Simulation summary

BH2(ads) on Ru(0001) with an initial acetylacetonate coverage of 2.5 per nm², 1.59 nm² cell, acac: acetylacetonate by r2SCAN+rVV10//rev-vdW-DF2 (remark: the same calculation in rev-vdW-DF2 missed its lab check on clean surfaces; the clean surface's cell may differ in width) => change in adsorption energy from the clean surface (positive if weaker) 0.49 eV
TiF4 on the Si-terminated TiSi2(111) slab (Strukturbericht C54, initial Ti adatom density 17.6 per nm²), 1.36 nm² cell by r2SCAN+rVV10//rev-vdW-DF2 (remark: the same calculation in rev-vdW-DF2 missed its lab check on clean surfaces; the program warned about an electronic state; it binds differently on the clean surface) => change in adsorption energy from the clean surface (positive if weaker) -4.71 eV
H2(ads) on O-precovered Mo(110) with an O areal density of 8.0 × 10^14 cm⁻², 1.12 nm² cell by RPBE//rev-vdW-DF2 (remark: the same calculation in rev-vdW-DF2 missed its lab check on clean surfaces; it may split as it lands; it binds differently on the clean surface) => change in adsorption energy from the clean surface (positive if weaker) 0.22 eV
NH2NH(ads) on Rh(111) with an initial acetylacetonate coverage of 1.3 per nm², 1.57 nm² cell, acac: acetylacetonate by rev-vdW-DF2 (remark: this method missed its lab check on clean surfaces; the clean surface's cell may differ in width) => change in adsorption energy from the clean surface (positive if weaker) -0.05 eV